Relaxed structures from a DFT study of interstitial H near the interface of HfO2 on GaN(0001)

They can include metastable forms and reference structures, such as a clean host or a free molecule. Learned potentials proposed many of the starting structures, and made any amorphous part.

A periodic cell (Ga75H5Hf36N75O73, charge -1), relaxed in r2SCAN:
264
Lattice="11.4785 0 0 -0.4415 11.47 0 0.3635 -0.1144 23.3649" pbc="T T T"
N 6.736 0.403 0.091
N 9.001 2.575 0.14
N 5.802 3.31 0.113
N 4.926 6.362 0.134
N 1.85 6.99 0.105
N 10.25 7.848 0.053
N 1.002 10.219 0.109
N 2.609 3.927 0.166
N 11.024 4.709 0.22
N 7.009 8.622 0.204
N 4.18 9.328 0.23
N 0.58 1.53 0.265
N 8.035 5.606 0.28
N 9.345 10.896 0.332
N 3.691 0.932 0.41
Ga 4.42 4.54 0.712
Ga 0.554 8.392 0.659
Ga 8.83 9.049 0.703
Ga 8.498 0.814 0.787
Ga 7.559 3.756 0.789
Ga 1.311 5.239 0.812
Ga 9.857 6.109 0.834
Ga 5.856 10.065 0.846
Ga 2.803 10.557 0.776
Ga 5.412 1.581 0.908
Ga 2.265 2.149 0.929
Ga 10.789 2.869 0.891
Ga 6.647 6.844 0.935
Ga 3.576 7.575 0.872
Ga -0.326 11.329 1.02
N 4.468 4.55 2.725
N 0.525 8.362 2.688
N 8.898 9.111 2.717
N 8.487 0.738 2.761
N 5.396 1.512 2.837
N 10.701 2.981 2.835
N 7.595 3.793 2.766
N 1.385 5.296 2.772
N 9.795 6.084 2.788
N 6.685 6.835 2.846
N 3.59 7.596 2.809
N 5.842 9.954 2.803
N 2.737 10.637 2.773
N 2.287 2.229 2.861
N -0.362 11.377 2.915
Ga 6.733 0.247 3.439
Ga 3.625 0.946 3.423
Ga 8.916 2.511 3.42
Ga 5.814 3.314 3.401
Ga 2.722 4.036 3.408
Ga 11.107 4.789 3.419
Ga 8.037 5.569 3.429
Ga 4.905 6.313 3.419
Ga 1.812 7.086 3.396
Ga 10.241 7.877 3.382
Ga 7.148 8.642 3.407
Ga 4.072 9.391 3.4
Ga 0.995 10.099 3.433
Ga 9.318 10.883 3.42
Ga 0.526 1.713 3.486
N 6.719 0.221 5.379
N 3.614 0.967 5.372
N 0.512 1.739 5.42
N 8.914 2.51 5.383
N 5.818 3.295 5.356
N 2.719 4.047 5.368
N 11.107 4.804 5.381
N 8.027 5.577 5.383
N 4.923 6.338 5.369
N 1.825 7.095 5.362
N 10.23 7.869 5.355
N 7.147 8.631 5.366
N 4.061 9.385 5.36
N 0.966 10.133 5.388
N 9.336 10.906 5.373
Ga 8.478 0.72 6.019
Ga 5.386 1.495 5.97
Ga 2.291 2.252 5.99
Ga 10.675 3.029 6.037
Ga 7.587 3.789 5.997
Ga 4.487 4.558 5.991
Ga 1.392 5.316 6.013
Ga 9.795 6.09 6.014
Ga 6.69 6.855 6.002
Ga 3.592 7.61 5.996
Ga 0.506 8.359 6.027
Ga 8.905 9.13 6.025
Ga 5.822 9.902 5.997
Ga 2.734 10.652 6
Ga 11.106 11.413 6.002
N 5.392 1.485 7.906
N 2.289 2.259 7.932
N 7.591 3.788 7.947
N 4.492 4.564 7.931
N 5.811 9.903 7.944
N 2.722 10.662 7.944
N 11.544 -0.031 7.951
N 8.48 0.712 7.968
N 10.684 3.043 8.007
N 1.39 5.322 7.978
N 9.787 6.091 7.976
N 6.682 6.867 7.961
N 3.583 7.615 7.955
N 0.493 8.365 7.983
N 8.905 9.143 7.98
Ga 3.627 0.987 8.534
Ga 5.807 3.267 8.53
Ga 6.7 0.211 8.578
Ga 0.539 1.738 8.596
Ga 8.905 2.497 8.576
Ga 2.734 4.038 8.557
Ga 8.009 5.588 8.574
Ga 4.91 6.348 8.589
Ga 1.827 7.106 8.621
Ga 7.135 8.656 8.626
Ga 4.052 9.396 8.588
Ga 0.944 10.167 8.569
Ga 9.364 10.916 8.645
Ga 11.109 4.842 8.654
Ga 10.202 7.868 8.656
N 6.707 0.21 10.517
N 3.648 0.993 10.453
N 8.904 2.484 10.537
N 5.803 3.256 10.45
N 2.765 4.024 10.489
N 7.978 5.587 10.517
N 4.879 6.358 10.546
N 4.038 9.411 10.536
N 0.929 10.186 10.499
N 0.565 1.756 10.56
N 1.803 7.108 10.598
N 10.183 7.87 10.614
N 7.123 8.685 10.572
N 9.382 10.929 10.605
N 11.118 4.862 10.666
Ga 7.547 3.778 11.015
Ga 2.371 2.249 11.124
Ga 10.683 3.029 11.069
Ga 4.52 4.537 11.129
Ga 6.667 6.902 11.119
Ga 0.468 8.437 11.133
Ga 2.706 10.702 11.066
Ga 8.45 0.675 11.156
Ga 5.398 1.493 11.153
Ga 1.494 5.269 11.191
Ga 3.57 7.656 11.194
Ga 5.777 9.948 11.246
Ga 11.582 -0.023 11.271
Ga 9.693 6.11 11.311
Ga 8.879 9.157 11.349
O 2.483 10.987 12.845
O 10.61 2.836 12.918
O 7.517 3.67 12.866
O 4.838 4.312 12.939
H 8.852 9.248 12.898
O 5.369 1.292 12.955
O 2.503 2.306 12.999
O 2.148 5.28 12.974
O 6.412 6.953 12.951
O 0.604 8.608 12.998
O 0.315 0.101 13.132
O 8.317 0.645 13.065
O 9.169 6.222 13.069
O 3.387 7.916 13.062
O 5.644 9.98 13.097
Hf 8.825 2.501 13.889
Hf 1.555 7.025 13.886
Hf 0.714 1.985 13.996
Hf 6.568 5.162 14.026
Hf 3.879 0.817 14.113
Hf 5.134 8.107 14.167
Hf 1.194 10.202 14.334
Hf 3.592 4.441 14.505
O 4.774 6.162 14.612
Hf 6.859 11.151 14.589
O 11.435 5.996 14.652
O 8.831 4.174 15.002
Hf 9.433 6.254 15.019
O 6.815 9.065 14.96
O 1.844 0.817 15.165
O 1.474 3.436 15.248
O 3.052 10.473 15.152
O 10.455 1.882 15.345
O 3.945 2.487 15.438
O 2.434 5.937 15.447
O 5.537 0.388 15.497
O 7.701 1.736 15.456
O 5.737 4.123 15.54
O 1.448 8.324 15.452
O 7.417 6.318 15.578
O 11.302 10.204 15.813
O 8.529 10.802 15.852
O 4.289 8.438 16.095
O 9.664 8.017 16.187
Hf 0.656 4.993 16.376
Hf 5.881 2.265 16.611
Hf 7.822 8.951 16.645
Hf 10.678 0.257 16.681
O 10.01 5.343 16.783
Hf 4.175 10.428 16.84
Hf 9.234 3.17 16.874
Hf 2.501 2.225 16.992
Hf 2.933 7.221 16.985
Hf -0.029 8.628 17.147
O 6.218 10.227 17.136
O 4.502 5.834 17.267
O 7.292 3.555 17.354
O 2.327 4.308 17.422
Hf 6.512 5.545 17.385
O 0.817 6.715 17.424
O 0.803 1.293 17.562
O 3.534 0.547 17.659
O 11.279 3.728 17.784
O 6.863 7.573 17.85
O 2.041 9.012 17.845
O 9.739 1.475 18.016
O 4.415 2.92 18.03
O 10.624 10.226 18.22
O 6.054 0.972 18.3
H 9.005 3.945 18.433
O 8.173 9.658 18.66
O 4.407 9.879 18.846
Hf 3.66 4.782 18.872
Hf 10.092 5.324 18.907
O 8.163 5.777 18.898
O 3.125 6.85 19.055
O 10.193 7.502 19.108
O 5.732 4.94 19.219
Hf 6.347 10.655 19.166
Hf 11.648 2.308 19.269
O 2.329 2.546 19.338
Hf 4.294 1.264 19.546
Hf 7.9 7.664 19.644
Hf 2.839 8.985 19.69
O 10.186 3.535 19.961
Hf 9.613 10.552 19.961
O 2.245 10.731 20.335
O 8.315 0.236 20.44
O 11.341 0.656 20.395
O 1.751 4.982 20.354
O 6.412 8.983 20.431
O 5.519 2.595 20.646
O 5.67 0.145 20.721
O 1.278 7.835 20.775
O 9.004 8.811 20.991
Hf 6.189 4.507 21.076
O 4.038 4.797 21.103
O 10.126 5.813 21.134
O 6.906 6.532 21.173
Hf 10.766 7.809 21.191
O 3.963 7.969 21.165
O 11.156 9.876 21.205
O 7.92 3.434 21.329
O 3.006 1.429 21.423
O 0.459 2.937 21.446
Hf 2.634 6.482 21.366
Hf 7.042 1.416 21.508
Hf 2.375 3.321 21.478
Hf 1.413 -0.043 21.647
Hf 10.092 3.876 21.862
Hf 5.795 8.053 22.042
H 8.305 5.715 22.649
H 9.826 10.781 22.687
H 4.005 0.917 22.754

A periodic cell (Ga75H5Hf36N75O73, charge -1), relaxed in r2SCAN:
264
Lattice="11.4785 0 0 -0.4415 11.47 0 0.3635 -0.1144 23.3649" pbc="T T T"
N 6.705 0.461 0.081
N 0.579 1.705 0.139
N 8.914 2.657 0.07
N 5.757 3.442 0.094
N 10.267 7.909 0.069
N 0.996 10.315 0.093
N 2.563 4.046 0.184
N 10.969 4.763 0.186
N 4.857 6.455 0.185
N 7.024 8.684 0.21
N 4.157 9.398 0.226
N 3.648 1.044 0.324
N 7.997 5.684 0.262
N 1.857 7.093 0.264
N 9.333 10.986 0.298
Ga 4.364 4.631 0.748
Ga 0.543 8.489 0.699
Ga 8.852 9.115 0.698
Ga 2.79 10.654 0.749
Ga 8.475 0.895 0.766
Ga 10.692 2.975 0.803
Ga 7.527 3.84 0.779
Ga 9.832 6.158 0.804
Ga 5.848 10.125 0.844
Ga 0.115 0.006 0.927
Ga 5.38 1.684 0.851
Ga 2.245 2.268 0.913
Ga 1.24 5.318 0.851
Ga 6.632 6.906 0.948
Ga 3.565 7.679 0.97
N 8.467 0.798 2.738
N 4.445 4.615 2.749
N 0.51 8.44 2.717
N 8.891 9.175 2.712
N 2.733 10.711 2.75
N 0.07 -0.004 2.84
N 5.376 1.575 2.79
N 2.27 2.292 2.845
N 10.669 3.036 2.789
N 7.573 3.853 2.757
N 1.351 5.358 2.809
N 9.773 6.141 2.777
N 5.83 10.01 2.798
N 6.669 6.895 2.854
N 3.583 7.669 2.881
Ga 6.715 0.31 3.418
Ga 3.612 1.015 3.409
Ga 8.899 2.567 3.405
Ga 5.797 3.368 3.395
Ga 2.696 4.098 3.416
Ga 11.071 4.835 3.415
Ga 8.023 5.624 3.429
Ga 4.898 6.372 3.449
Ga 1.79 7.15 3.415
Ga 10.225 7.931 3.38
Ga 7.143 8.703 3.406
Ga 4.062 9.469 3.42
Ga 0.977 10.188 3.409
Ga 9.318 10.95 3.388
Ga 0.498 1.786 3.457
N 6.711 0.259 5.364
N 3.612 1.01 5.36
N 0.499 1.781 5.399
N 8.903 2.544 5.371
N 5.813 3.326 5.352
N 2.712 4.085 5.375
N 11.09 4.835 5.383
N 8.017 5.612 5.384
N 4.923 6.375 5.392
N 1.817 7.135 5.379
N 10.218 7.906 5.356
N 7.14 8.67 5.368
N 4.057 9.432 5.373
N 0.957 10.185 5.371
N 9.333 10.947 5.352
Ga 11.537 -0.014 5.995
Ga 8.471 0.754 6.011
Ga 5.384 1.528 5.972
Ga 2.279 2.285 5.976
Ga 10.66 3.058 6.036
Ga 7.583 3.822 5.997
Ga 4.485 4.59 5.993
Ga 1.377 5.35 6.009
Ga 9.783 6.124 6.015
Ga 6.691 6.892 6.017
Ga 3.589 7.65 6.002
Ga 0.495 8.404 6.014
Ga 8.899 9.173 6.022
Ga 5.821 9.942 6.005
Ga 2.726 10.694 5.995
N 11.538 -0.014 7.949
N 5.402 1.496 7.912
N 2.285 2.268 7.917
N 7.6 3.8 7.947
N 4.504 4.574 7.933
N 2.727 10.674 7.939
N 8.476 0.724 7.965
N 10.674 3.046 8.01
N 1.387 5.333 7.976
N 9.782 6.104 7.979
N 6.692 6.879 7.979
N 3.592 7.631 7.962
N 0.49 8.384 7.971
N 8.9 9.163 7.984
N 5.818 9.915 7.954
Ga 3.629 1.001 8.519
Ga 5.825 3.279 8.536
Ga 2.742 4.045 8.533
Ga 6.708 0.214 8.599
Ga 0.54 1.751 8.595
Ga 8.896 2.499 8.598
Ga 11.1 4.845 8.641
Ga 8.012 5.589 8.596
Ga 4.918 6.358 8.598
Ga 1.83 7.122 8.6
Ga 10.2 7.882 8.647
Ga 4.061 9.41 8.599
Ga 0.947 10.182 8.552
Ga 7.137 8.666 8.652
Ga 9.357 10.933 8.654
N 3.656 0.991 10.433
N 6.718 0.182 10.545
N 5.839 3.251 10.457
N 2.785 4.014 10.46
N 7.993 5.561 10.544
N 0.947 10.178 10.479
N 0.575 1.748 10.566
N 8.897 2.455 10.567
N 4.896 6.345 10.559
N 1.815 7.102 10.575
N 10.192 7.861 10.604
N 7.129 8.668 10.605
N 4.055 9.404 10.554
N 9.381 10.923 10.621
N 11.113 4.838 10.652
Ga 5.406 1.485 11.127
Ga 2.388 2.247 11.113
Ga 10.677 3.008 11.079
Ga 7.567 3.758 11.097
Ga 4.54 4.518 11.117
Ga 1.486 5.256 11.107
Ga 6.686 6.875 11.15
Ga 0.48 8.428 11.104
Ga 2.72 10.702 11.053
Ga 11.594 -0.046 11.242
Ga 8.445 0.646 11.236
Ga 3.582 7.641 11.196
Ga 9.711 6.101 11.31
Ga 5.786 9.929 11.312
Ga 8.894 9.141 11.364
O 2.529 10.989 12.832
O 5.377 1.285 12.916
O 10.59 2.743 12.919
O 4.843 4.211 12.929
O 2.118 5.226 12.886
H 8.893 9.21 12.911
O 2.543 2.324 12.988
O 7.566 3.621 12.969
O 6.461 6.854 12.986
O 0.64 8.58 12.963
O 0.368 0.012 13.102
O 9.245 6.186 13.081
O 3.427 7.824 13.069
O 8.296 0.549 13.172
O 5.68 9.884 13.182
Hf 1.545 6.974 13.849
Hf 0.696 1.872 13.951
Hf 8.853 2.386 13.973
Hf 3.96 0.793 14.113
Hf 6.473 5.069 14.094
Hf 5.189 8.003 14.186
Hf 3.365 4.294 14.318
Hf 1.269 10.132 14.297
O 11.459 5.897 14.629
O 4.767 6.012 14.625
Hf 6.921 10.966 14.784
Hf 9.472 6.134 15.015
O 6.928 8.884 15.013
O 1.478 3.403 15.052
O 9.103 4.013 15.127
O 3.118 10.419 15.112
O 1.917 0.805 15.164
O 10.506 1.657 15.301
O 2.457 5.847 15.34
O 4.002 2.488 15.407
O 1.527 8.264 15.383
O 5.578 0.396 15.513
O 7.49 6.196 15.627
O 7.814 1.678 15.653
O 6.01 4.029 15.756
O -0.023 10.161 15.83
O 8.638 10.634 15.921
O 9.815 7.918 16.092
O 4.34 8.336 16.065
Hf 0.682 4.857 16.304
Hf 10.787 0.128 16.7
Hf 5.987 2.188 16.702
Hf 7.973 8.756 16.719
Hf 4.188 10.309 16.812
Hf 2.526 2.087 16.898
Hf 3.009 7.054 16.93
Hf 9.306 3.06 16.989
O 10.021 5.291 16.951
O 6.261 10.232 16.999
Hf 0.135 8.52 17.146
O 2.406 4.173 17.227
O 0.935 6.596 17.245
O 11.361 3.34 17.34
O 4.529 5.722 17.283
Hf 6.539 5.42 17.435
O 7.46 3.447 17.625
O 3.589 0.432 17.667
O 0.941 1.103 17.683
O 6.7 7.518 17.849
O 2.179 8.92 17.773
O 9.799 1.343 18.06
O 4.262 2.714 18.159
O 10.611 10.071 18.181
H 9.062 7.562 18.328
O 6.152 0.97 18.385
O 8.114 9.666 18.628
Hf 3.606 4.631 18.848
O 4.496 9.783 18.814
Hf 10 5.845 18.869
O 8.036 5.667 18.997
O 2.983 6.671 19.041
O 11.144 7.531 19.146
Hf 6.375 10.625 19.102
Hf 11.527 2.34 19.159
O 5.649 4.753 19.233
O 10.037 3.82 19.441
O 1.892 3.276 19.486
Hf 4.305 1.06 19.636
Hf 7.645 7.624 19.66
Hf 2.899 8.839 19.669
Hf 9.648 10.478 19.901
O 11.461 0.574 20.251
O 2.441 10.707 20.304
O 8.372 0.183 20.445
O 6.458 9.061 20.54
O 5.707 0.033 20.739
O 5.475 2.46 20.748
O 9.15 8.594 20.702
O 3.811 4.703 21.02
O 9.945 5.936 21.04
O 4.105 7.886 21.035
O 2.814 1.568 21.149
Hf 6.049 4.393 21.107
O 1.545 8.05 21.051
O 7.876 3.397 21.205
O 1.24 5.323 21.222
O 6.734 6.468 21.206
Hf 10.987 7.793 21.193
O 11.137 9.861 21.229
O 11.47 2.878 21.257
Hf 1.48 -0.09 21.512
Hf 7.079 1.328 21.477
Hf 1.926 3.432 21.57
Hf 9.861 3.971 21.57
Hf 2.727 6.484 21.619
Hf 5.772 8.085 22.103
H 8.245 5.809 22.637
H 3.969 1.044 22.673
H 9.793 10.879 22.65

A periodic cell (Ga75H5Hf36N75O73, charge +1), relaxed in r2SCAN:
264
Lattice="11.4785 0 0 -0.4415 11.47 0 0.3635 -0.1144 23.3649" pbc="T T T"
N 8.986 2.595 0
N 1.881 7.005 0.045
N 10.26 7.854 0.028
N 1.002 10.23 0.108
N 6.75 0.346 0.246
N 0.541 1.551 0.24
N 2.665 3.901 0.211
N 11.096 4.7 0.221
N 8.064 5.608 0.247
N 7.037 8.637 0.201
N 5.017 6.414 0.259
N 4.205 9.335 0.271
N 9.363 10.908 0.327
N 3.696 0.937 0.411
Ga 0.587 8.385 0.648
Ga 4.471 4.577 0.718
Ga 8.851 9.063 0.719
Ga 8.542 0.819 0.829
Ga 7.596 3.769 0.765
Ga 1.388 5.269 0.801
Ga 9.886 6.11 0.814
Ga 2.806 10.553 0.793
Ga 2.249 2.144 0.935
Ga 10.771 2.868 0.919
Ga 3.582 7.566 0.898
Ga 5.878 10.017 0.941
Ga 5.395 1.582 0.983
Ga 6.719 6.874 0.98
Ga -0.318 11.329 1.043
N 7.617 3.789 2.73
N 4.512 4.542 2.715
N 0.552 8.361 2.674
N 8.924 9.118 2.718
N 8.519 0.752 2.776
N 10.707 2.986 2.829
N 1.424 5.298 2.758
N 9.828 6.08 2.759
N 3.611 7.596 2.826
N 2.761 10.639 2.778
N 5.41 1.521 2.871
N 2.298 2.225 2.857
N 6.739 6.841 2.878
N 5.87 9.94 2.864
N -0.338 11.386 2.92
Ga 3.63 0.945 3.447
Ga 8.93 2.522 3.447
Ga 5.846 3.323 3.428
Ga 2.756 4.034 3.405
Ga 11.145 4.799 3.412
Ga 8.076 5.563 3.434
Ga 4.943 6.316 3.419
Ga 1.836 7.087 3.408
Ga 10.27 7.876 3.376
Ga 4.087 9.387 3.43
Ga 1.018 10.096 3.438
Ga 9.346 10.885 3.438
Ga 6.758 0.247 3.461
Ga 0.543 1.72 3.5
Ga 7.189 8.639 3.453
N 10.257 7.868 5.34
N 6.744 0.225 5.39
N 3.639 0.972 5.381
N 0.537 1.748 5.421
N 8.936 2.517 5.389
N 5.851 3.297 5.366
N 2.754 4.047 5.362
N 11.137 4.806 5.366
N 8.06 5.569 5.378
N 4.954 6.334 5.367
N 1.85 7.095 5.362
N 7.177 8.629 5.391
N 4.083 9.386 5.378
N 0.991 10.136 5.385
N 9.361 10.909 5.377
Ga 8.504 0.723 6.028
Ga 5.411 1.499 5.984
Ga 2.319 2.257 6.001
Ga 10.701 3.036 6.039
Ga 7.613 3.795 6.02
Ga 4.518 4.559 6.005
Ga 1.422 5.314 6.008
Ga 9.823 6.091 6.01
Ga 6.72 6.846 6.01
Ga 3.622 7.603 5.997
Ga 0.53 8.36 6.021
Ga 8.938 9.129 6.03
Ga 5.848 9.902 6.009
Ga 2.758 10.657 6.01
Ga -0.345 11.419 6.003
N 11.572 -0.02 7.945
N 5.422 1.488 7.915
N 2.322 2.262 7.94
N 4.529 4.556 7.946
N 2.752 10.675 7.948
N 8.507 0.717 7.966
N 10.709 3.047 7.998
N 7.616 3.792 7.96
N 1.417 5.321 7.968
N 9.809 6.095 7.966
N 6.71 6.855 7.965
N 3.614 7.605 7.951
N 0.517 8.371 7.971
N 8.932 9.143 7.973
N 5.838 9.899 7.951
Ga 0.972 10.174 8.548
Ga 6.728 0.21 8.573
Ga 3.664 0.997 8.554
Ga 0.567 1.75 8.589
Ga 8.932 2.503 8.574
Ga 5.843 3.258 8.56
Ga 2.764 4.044 8.556
Ga 11.129 4.848 8.635
Ga 8.04 5.587 8.592
Ga 4.941 6.342 8.6
Ga 1.853 7.109 8.597
Ga 10.226 7.869 8.647
Ga 7.166 8.643 8.615
Ga 4.071 9.391 8.57
Ga 9.391 10.915 8.625
N 6.743 0.193 10.51
N 3.699 1.014 10.486
N 8.934 2.491 10.526
N 5.851 3.229 10.492
N 2.791 4.043 10.49
N 8.013 5.585 10.539
N 4.042 9.4 10.514
N 0.962 10.199 10.473
N 0.595 1.777 10.557
N 11.129 4.876 10.634
N 4.908 6.346 10.566
N 1.821 7.117 10.57
N 10.205 7.878 10.601
N 7.154 8.66 10.561
N 9.413 10.923 10.576
Ga 2.733 10.709 11.047
Ga 8.496 0.682 11.118
Ga 2.399 2.27 11.126
Ga 10.701 3.05 11.055
Ga 7.594 3.779 11.061
Ga 4.558 4.515 11.13
Ga 1.487 5.287 11.129
Ga 6.698 6.887 11.136
Ga 0.49 8.449 11.086
Ga 11.606 -0.012 11.21
Ga 5.459 1.459 11.204
Ga 3.581 7.647 11.176
Ga 5.795 9.914 11.171
Ga 9.727 6.125 11.318
Ga 8.904 9.163 11.335
O 2.47 11.069 12.811
O 10.618 2.928 12.905
O 7.574 3.707 12.918
O 2.041 5.306 12.948
O 0.613 8.654 12.948
H 8.846 9.265 12.887
O 8.384 0.662 13.008
O 5.53 1.092 13.037
O 2.528 2.417 13.013
O 4.823 4.198 12.955
O 6.435 6.903 12.982
O 5.608 9.882 13.01
O 0.327 0.13 13.07
O 9.271 6.277 13.095
O 3.373 7.873 13.058
Hf 0.658 1.999 13.943
Hf 1.506 7.083 13.906
Hf 8.863 2.457 13.954
Hf 3.886 0.815 14.133
Hf 6.482 5.106 14.056
Hf 5.115 8.026 14.137
Hf 3.322 4.397 14.323
Hf 1.14 10.266 14.251
Hf 6.654 11.216 14.36
O 4.699 6.015 14.583
O 11.422 6.074 14.726
Hf 9.419 6.337 15.043
O 6.645 9.185 14.996
O 1.905 0.879 15.115
O 8.857 4.234 15.075
O 3.022 10.442 15.073
O 7.509 1.708 15.229
O 10.424 1.678 15.15
O 1.342 3.484 15.206
O 3.985 2.574 15.329
O 2.388 5.972 15.449
O 1.306 8.445 15.399
O 5.46 0.329 15.599
O 7.387 6.385 15.567
O 11.216 10.353 15.739
O 6.064 4.128 15.772
O 8.312 10.894 15.925
H 8.727 4.013 16.015
O 4.265 8.331 16.028
O 9.605 8.145 16.178
Hf 0.648 5.05 16.449
Hf 5.991 2.247 16.526
Hf 10.502 0.281 16.598
Hf 7.686 9.046 16.644
Hf 3.989 10.288 16.834
Hf 2.466 2.159 16.851
O 10.087 5.523 16.865
Hf -0.062 8.674 16.983
Hf 3.033 7.123 17.063
O 0.576 1.505 17.335
O 2.443 4.243 17.28
O 4.583 5.778 17.323
Hf 6.614 5.508 17.391
O 0.909 6.85 17.445
O 5.97 10.038 17.364
O 3.406 0.468 17.558
O 7.568 3.485 17.567
O 2.35 9.098 17.72
O 4.47 2.683 17.913
O 6.92 7.537 17.873
O 11.563 4.127 18.248
O 10.708 10.196 18.204
O 6.704 1.113 18.264
O 9.759 1.135 18.387
O 8.12 9.745 18.667
Hf 3.778 4.432 18.754
Hf 10.114 5.456 18.895
Hf 8.192 2.306 18.993
O 8.172 5.675 18.954
O 2.211 2.284 19.105
Hf 11.603 2.322 19.145
O 3.228 7.03 19.118
O 4.247 10.388 19.084
O 5.753 4.903 19.239
O 10.09 7.488 19.167
Hf 6.283 10.689 19.238
Hf 3.824 1.024 19.588
Hf 7.875 7.681 19.651
Hf 2.783 9.091 19.686
O 9.794 3.403 19.875
Hf 9.656 10.64 19.866
O 2.232 4.881 20.159
O 2.018 10.873 20.185
O 4.413 3.048 20.442
O 8.259 0.367 20.486
O 11.252 0.796 20.547
O 6.375 9.017 20.468
O 7.316 3.025 20.739
O 1.238 7.923 20.678
O 5.576 0.528 20.782
O 8.986 8.878 20.953
Hf 5.999 4.611 21.124
O 10.426 5.75 21.075
O 11.126 9.924 21.147
O 0.629 3.165 21.172
O 6.877 6.517 21.17
Hf 2.706 6.573 21.194
Hf 10.756 7.894 21.197
O 3.916 8.185 21.214
O 2.82 1.383 21.471
Hf 2.708 3.4 21.499
O 4.171 5.209 21.626
Hf 1.283 0.034 21.715
Hf 7.015 1.297 21.788
Hf 10.455 3.881 21.83
Hf 5.763 8.065 22.112
H 8.318 5.724 22.621
H 9.804 10.793 22.677
H 4.029 0.899 22.758
N 6.207 3.149 23.356
